{"compound": "Bi2Te3-type In₂Te₃", "method": "HSE", "D(E) averaged from about 0.4 eV below to about 0.4 eV above EF [states/eV per atom]": 0.220}
{"compound": "Fe₂NNiPt", "space_group": "#123", "system": "Co(Ni), 1 in every 6 substituted", "method": "MACE-MPA-0 (machine-learned potential)", "substitution energy E_sub [eV]": 0.0}
{"compound": "Mg2Cd2S3Se", "space_group": "Pmmm", "method": "HSE03", "cell volume per atom [Å³/atom]": 20}
{"compound": "AuCu2", "space_group": "I4/mmm", "method": "GGA-PBEsol", "D(E) averaged from about 0.2 eV below to about 0.2 eV above EF [states/eV per atom]": 0.310, "average vF [10⁵ m/s]": 9.977}
{"compound": "BiSc₂Se", "space_group": "#160", "system": "(112̄0)-oriented surface, 5.8 Å thick", "method": "r²SCAN", "⟨dNN⟩ [Å]": 2.719, "distance between the top and bottom atomic planes of the slab [Å]": 4.768, "shortest interatomic distance d_min [Å]": 2.638}
{"compound": "alpha-As₂Te₃", "system": "Co(Te) (site 3 of 3), 1 in every 18 substituted", "method": "LDA", "remark": "doubtful: it includes the strain energy of another functional's geometry", "substitution energy E_sub [eV]": 0.9}
{"compound": "TlCoBiCl6", "space_group": "P312", "method": "GGA-PBEsol", "maximum local spin moment [Bohr magnetons]": 2.480}
{"compound": "As₃In₈P₄Sb", "space_group": "#8", "system": "Hg(In) (site 7 of 8), 1 in every 16 substituted", "method": "HSE", "remark": "doubtful: it includes the strain energy of another functional's geometry", "substitution energy E_sub [eV]": 1.3}
{"compound": "Al₂₇Cu₂Ni₁₆", "space_group": "#8", "system": "middle impurity pair", "method": "HSE", "remark": "doubtful: it includes the strain energy of another functional's geometry", "pair interaction energy E_int (negative values indicate attraction) [eV]": 0.007}
{"compound": "Al₂CTi₆", "system": "(111) slab, thickness ≈ 14 Å, indices referred to the ordered cell, Ga substituted for the outermost Al", "method": "GGA-PBEsol", "D(E) averaged from about 0.2 eV below to about 0.2 eV above EF [states/eV per atom]": 1.296, "DOS spin polarization near EF [%]": 17.62, "maximum local spin moment [Bohr magnetons]": 0.322}
{"compound": "HfIn₂Se₃", "space_group": "#11", "method": "rVV10", "cell volume per atom [Å³/atom]": 28}
{"compound": "CdHg₃STe₄Zn", "space_group": "#8", "method": "r²SCAN", "ρ [g/cm3]": 6.862, "⟨dNN⟩ [Å]": 2.686, "unit-cell parameter a [Å]": 36.75, "lattice constant b [Å]": 4.483, "lattice parameter c [Å]": 7.787, "β angle of the conventional unit cell [degrees]": 93.88}
{"compound": "C₃MoSiTi", "space_group": "#156", "system": "C(Mo)⁰ (site 1 of 2), calculated in a cell of 48 atoms", "method": "r2SCAN+SOC", "D(E) averaged from about 0.4 eV below to about 0.4 eV above EF [states/eV per atom]": 0.209}
{"compound": "BaO₁₂Sr₃Zr₄", "space_group": "#6", "system": "Va(Sr)⁰ (site 1 of 3), 40 atoms per supercell, pure elements as reference", "method": "r2SCAN+rVV10", "E_f [eV]": 9.8}
{"compound": "Co₄Ti₅W", "space_group": "#123", "method": "vdW-DF", "D(E) averaged from about 0.2 eV below to about 0.2 eV above EF [states/eV per atom]": 1.061}
{"compound": "MgPbS₃Sn", "space_group": "#156", "system": "(112̄0)-oriented surface, 4.0 Å thick", "method": "LDA", "ionization energy [eV]": 5.3}